Task: estimate the DFT-PBE result for In substituting for Ge (next to 2 Ge and 8 Mo) in Mo5Ge3 [I4/mcm] (16.7% In).
Answer: lattice constant a 10.00 Å, lattice constant c 5.045 Å, mean distance from the doped site to its 10 nearest neighbours 2.762 Å and change in volume per atom 3.261 %

Task: estimate the HSE06@PBE result for an atomically thin sheet of monoclinic HfZrSn₂S₈ (hafnium zirconium tin sulfide) [Pm, monoclinic] (number of layers: 2).
Answer: theoretical band gap 2.2 eV

Q: What does DFT-HSE06 give for the (11-20) surface of rhombohedral Al4C3 [R-3m] (8.3 Å film)?
A: The ionization energy is 5.2 eV.

Task: estimate the DFT-r2SCAN result for a neutral vacant N site (next to 1 B) in rhombohedral AlBN₂ [R3m, rhombohedral] (supercell size: 28 atoms).
Answer: net spin moment of the cell 0.999 μB and largest spin moment on one atom 0.231 μB